Calculated properties

formula & space group & method & result \\
\hline
orthorhombic IrPd & Pmmn & DFT (r2SCAN) & Bader volume averaged over Ir sites 15.1 Å^3; Bader volume averaged over Pd sites 13.9 Å^3 \\
La8Fe2Co & P-1 & DFT (r2SCAN) & Bader volume averaged over La sites 33.0 Å^3; Bader volume averaged over Fe sites 24.4 Å^3; Bader volume averaged over Co sites 26.1 Å^3 \\
monoclinic ScHfZr2As4 & P2/m & DFT (r2SCAN) & Bader volume averaged over Sc sites 10.9 Å^3; Bader volume averaged over Hf sites 14.2 Å^3; Bader volume averaged over Zr sites 14.5 Å^3; Bader volume averaged over As sites 26.7 Å^3 \\
rhombohedral MnCrTi(PO4)3 & R3c & r2SCAN+U & Bader volume averaged over Mn sites 11.6 Å^3; Bader volume averaged over Cr sites 7.5 Å^3; Bader volume averaged over Ti sites 6.8 Å^3; Bader volume averaged over P sites 2.8 Å^3; Bader volume averaged over O sites 15.3 Å^3 \\
tetragonal EuSnP & P4/nmm & r2SCAN+rVV10 & Bader volume averaged over Eu sites 20.0 Å^3; Bader volume averaged over Sn sites 27.7 Å^3; Bader volume averaged over P sites 30.4 Å^3 \\
tetragonal Ni5RuZn4 & P4/mmm & DFT (r2SCAN) & Bader volume averaged over Ni sites 11.6 Å^3; Bader volume averaged over Ru sites 13.9 Å^3; Bader volume averaged over Zn sites 11.1 Å^3 \\
YAu8Al2 & C2/m & DFT (r2SCAN) & Bader volume averaged over Y sites 14.7 Å^3; Bader volume averaged over Au sites 21.5 Å^3; Bader volume averaged over Al sites 6.9 Å^3 \\
tetragonal TiPd3Zn2 & P4/mmm & DFT (r2SCAN) & Bader volume averaged over Ti sites 10.6 Å^3; Bader volume averaged over Pd sites 17.8 Å^3; Bader volume averaged over Zn sites 11.3 Å^3 \\
hexagonal RhAl6Si2 & P-62m & DFT (r2SCAN) & Bader volume averaged over Rh sites 33.6 Å^3; Bader volume averaged over Al sites 8.6 Å^3; Bader volume averaged over Si sites 28.5 Å^3 \\
K2LiInP2 & Ibam & r2SCAN+rVV10 & Bader volume averaged over K sites 22.6 Å^3; Bader volume averaged over Li sites 3.9 Å^3; Bader volume averaged over In sites 19.9 Å^3; Bader volume averaged over P sites 39.8 Å^3 \\
monoclinic Th2NpN5 & C2/c & DFT (r2SCAN) & Bader volume averaged over Th sites 19.0 Å^3; Bader volume averaged over Np sites 14.6 Å^3; Bader volume averaged over N sites 14.2 Å^3 \\
tetragonal Ta2Ru5SiB2 & P4/mbm & DFT (r2SCAN) & Bader volume averaged over Ta sites 12.6 Å^3; Bader volume averaged over Ru sites 14.9 Å^3; Bader volume averaged over Si sites 10.6 Å^3; Bader volume averaged over B sites 7.1 Å^3 \\